{"compound": "Mo(110) with 5.4 Cl per nm² on its terrace", "system": "etch step *MoCl4 + *Cl → MoCl5(g) (the Mo is an adatom, and takes Cl from the terrace), 1.12 nm² cell", "method": "RPBE//r2SCAN+rVV10", "remark": "not checked against measurements", "ΔE_rxn (to adsorbed products) [eV]": -0.15, "reaction energy, final state the adsorbed product in its most stable form found [eV]": -0.66}
{"compound": "NH-terminated TiN(111) (1 ML of NH on the sites of the next N layer)", "system": "Mo atom (in ClMoO2; bonded to 2 O and Cl, and to N of the surface) of the adsorbed product of the step N-H* + MoO2Cl2 → N-MoO2Cl* + HCl, coverage 1.08 per nm²", "method": "r2SCAN ΔSCF on r2SCAN+rVV10 geometries", "remark": "its lab check passed, but had no case like this; an idealized termination; its calibration, in a metal, may not carry over; the product may have lower forms; less sure for a transition metal in a compound", "molybdenum 3d5/2 electron binding energy below the Fermi level after calibration against a single experimental peak [eV]": 230.54}
{"compound": "adlayer of TiCp on Al-terminated Al3Ti(110)", "system": "1.87 nm² cell", "method": "RPBE//rev-vdW-DF2", "remark": "not checked against measurements", "average formation energy per adsorbate at a coverage of 0.5 nm⁻², relative to bulk Ti and gas-phase CH4 and H2 [eV]": 4.95, "average formation energy per adsorbate at a coverage of 1.1 nm⁻², relative to bulk Ti and gas-phase CH4 and H2 [eV]": 5.12, "average formation energy per adsorbate at a coverage of 2.1 nm⁻², relative to bulk Ti and gas-phase CH4 and H2 [eV]": 5.16, "average formation energy per adsorbate at a coverage of 2.7 nm⁻², relative to bulk Ti and gas-phase CH4 and H2 [eV]": 5.31, "average formation energy per adsorbate at a coverage of 3.2 nm⁻², relative to bulk Ti and gas-phase CH4 and H2 [eV]": 5.51}
{"compound": "dimolybdenum nitride", "space_group": "#141", "system": "interstitial gold", "method": "RPBE on r2SCAN geometries", "remark": "not checked against measurements; the host's order may not be its lowest; the perfect host can distort, which makes this less sure; the ideal crystal is unstable in this method; a lower, rearranged form of the interstitial may be missing", "solution energy of Au relative to bulk Au [eV]": 5.33}
{"compound": "regular Ga-O bonding site near the all-amorphous interface of Al2O3 on In3GaZn2O8", "system": "0.4 Å into the amorphous Al2O3 from interface 1, total charge 0, reaction: Ga-O + H2 → Ga-H + H-O", "method": "HISS + transition-state theory with a kT/h prefactor", "remark": "one path at one site in one model; not checked against measurements", "log10 of the ZPE-corrected forward rate constant in s⁻¹ at 125 °C": -4.9, "log10 of the ZPE-corrected forward rate constant in s⁻¹ at 400 °C": 2.6, "common logarithm of the zero-point-corrected back-reaction rate in s⁻¹ at 125 °C": 10.0, "common logarithm of the zero-point-corrected back-reaction rate in s⁻¹ at 400 °C": 11.4}
{"compound": "acetylacetonate release Rh(C2H4)2(acac)* → Rh(C2H4)2* + acac* on rhodium (111)", "system": "acac: acetylacetonate", "method": "rev-vdW-DF2", "remark": "this method missed its lab check; it probably has a faster way to split", "forward activation barrier from the adsorbed reactant [eV]": 0.45, "transition-state energy referenced to the vapor-phase reactant [eV]": -2.02}
{"compound": "gaseous WH2F⁺", "system": "triplet, cation of: fluorodihydridotungsten", "method": "ωB97X-D3(BJ)", "vibrational zero-point energy [eV]": 0.405}
{"compound": "bixbyite In2O3", "space_group": "Ia-3", "system": "C on In's site, C2-symmetric In site, charge +1, C relaxed off the site, like an interstitial beside a vacancy, no free-carrier scattering, 1e20 defects/cm³", "method": "HSE06 (partly with r2SCAN force constants) + T-matrix and Boltzmann transport", "remark": "the same calculation in r2SCAN missed its lab check on dopants that give free carriers; the defect's scattering is probably a little low; rough, as an atom is too loosely held to be harmonic", "phonon thermal conductivity at 300 K with defect-induced force-constant changes but no mass difference [W/mK]": 8.07}
{"compound": "β-Si3N4(0001) with NH2 and NH coverages of 6.0 and 6.0 nm⁻²", "system": "band of the Si-N stretch of NH2 bonded to Si (mixed with the motion of the slab's own bonds; one mode per cell) at the reacting site before the step N-H* + SiMe3Cl → N-SiMe3* + HCl, 1.5 nm² cell", "method": "r2SCAN+rVV10", "average bond length for the stretching mode [angstrom]": 1.728, "interatomic force constant along the bond axis, from the Cartesian Hessian [eV/Å²]": 20.2, "participation of the named motion in the band [%]": 69}
{"compound": "gaseous Si(OH)(OtBu)3", "system": "name: tris(tert-butoxy)(hydroxy)silane", "method": "binary-encounter-Bethe (BEB) theory on Hartree-Fock orbitals with an ωB97M-V threshold", "remark": "not checked against measurements", "kiz (Maxwellian, Te = 2 eV) [m³/s]": 3.9e-16, "kiz (Maxwellian, Te = 3 eV) [m³/s]": 4.2e-15, "kiz (Maxwellian, Te = 5 eV) [m³/s]": 3.6e-14, "kiz (Maxwellian, Te = 10 eV) [m³/s]": 2.2e-13}
{"compound": "amorphous Ta2O5 with 4.7 OH per nm²", "system": "reaction O-H* + Ru(EtCp)2 → O-Ru(EtCp)* + EtCpH (Ru(EtCp)2 = bis(ethylcyclopentadienyl)ruthenium) at a full inhibitor layer of trimethoxy(propyl)silane (bound by Si(nPr)(OMe)3 + H* → SiC5H13O2* + CH4O; 1.6 per nm²), less one molecule per cell,, 1.27 nm² cell, gas at 10 Pa", "method": "transition-state theory on optB88-vdW//r2SCAN+rVV10", "remark": "not checked against measurements; from a constrained structure, not a true saddle; one patch of a glass that a learned potential made; the product can fall back, so it assumes a further step that takes 1 s; the slab has a lower form; with estimated vibrations", "log10 of the net turnover frequency in s⁻¹ at 150 °C, neglecting competing reactions": -7.8, "log10 of the net turnover frequency in s⁻¹ at 250 °C, neglecting competing reactions": -8.4, "log10 of the net turnover frequency in s⁻¹ at 350 °C, neglecting competing reactions": -6.7}
{"compound": "bare Ir(111)", "system": "N atom (in C6H18HfN3; bonded to 2 C and Hf, and to Ir of the surface; one of 2 alike) of the adsorbed product of the step Hf(NMe2)4 → Hf(NMe2)3* + NMe2*, coverage 0.98 per nm²", "method": "r2SCAN on r2SCAN+rVV10 geometries", "remark": "the product may have lower forms", "Q_Bader of N (ground state) [e]": -1.18, "Bader charge on N in the core-hole state, including the charge of the hole [e]": -1.17, "adsorbate's uptake of Bader electrons in response to core ionisation (overstates the charge transfer)": 0.70}
{"compound": "α-cristobalite SiO2(101) with 4.9 F per nm²", "system": "etch step (*O)SiF3 + H(g) → *O• + SiHF3(g) (H• breaking the last Si-O back bond, from the Si side; once the site has reacted with 2 HF), 1.63 nm² cell", "method": "RPBE//r2SCAN+rVV10", "remark": "not checked against measurements", "E_ads before reaction (negative = bound) [eV]": 0.03, "ΔE (separated reactants → separated products) [eV]": 1.11, "E(adsorbed products) − E(separated reactants) [eV]": 1.21, "product desorption energy [eV]": -0.10}
{"compound": "antipolar Hf0.5Zr0.5O2 (orthorhombic, Pbca, No. 61) with site occupancies of 12.5% La (cation) and 6.25% F (anion)", "system": "stress-free, one quasi-random Hf14Zr14La4O60F4 cell", "method": "DFT (LDA)", "remark": "not checked against measurements", "computed VBM–CBM gap (counting any defect levels) [eV]": 3.83}
{"compound": "a-InGaZnO (In:Ga:Zn = 1:1:2)", "system": "O atom (bonded to 1 In, 1 Ga and 1 Zn; 3.03 Å from the defect) at an O vacancy holding one H (charge -1; as H on metal; the missing O was bonded to 1 In and 2 Zn; nearest metals Zn at 1.9 Å, Zn at 2.3 Å, Zn at 2.9 Å, In at 2.9 Å and Zn at 3.3 Å)", "method": "LAK on r2SCAN geometries", "remark": "such values missed their lab check; a learned potential made the glass; it may ionize in a larger cell; metals trap two of the electrons, and in HSE06 such forms are almost never as stable as charge +1; includes a lasting rearrangement of the glass", "NQCC C_Q for ¹⁷O [MHz]": 3.73}
{"compound": "bare Cu(111)", "system": "surface Cu atom (bonded to H and 9 Cu, and to Ge of the adsorbate; 0.1 Å above the adsorbate-free surface's top heavy atom) beside reacted GeH4 (split into GeH3 (on Cu) and H (on Cu)), coverage 1.14 per nm²", "method": "r2SCAN+rVV10", "remark": "other products may be lower", "Cu-H bond distance [angstrom]": 1.75, "shortest Cu-Cu bond distance [angstrom]": 2.49, "maximum Cu–Cu bond length [angstrom]": 2.60, "substrate–adsorbate bond distance d(Cu–Ge) [angstrom]": 2.47}